| Compound | Symmetry | Method | Density of states within about 0.2 eV of the Fermi level [states/eV per atom] | Spin polarisation near the Fermi level [%] | Largest spin moment on one atom [μB] |
|---|---|---|---|---|---|
| Ru2Co4Ag | R3m | PBEsol | 1.320 | -25.65 | 1.682 |